First-principles data

According to r²SCANh, Cu16Zn7SnGe8S32 (P-4) has a calculated energy gap including spin-orbit interaction of 1.28 eV, a volumetric mass density of 4.39 g/cm3 and a formation energy with respect to competing phases of 23 meV/atom.